Within r2SCAN+D4, (NHS4Cl2)(Cl2) (P1) is found to have a net magnetic moment μ of 0.0 μB/atom. Within r²SCAN, La2SiB7 (No. 65) is found to have a net magnetic moment μ of 0.0 μB/atom.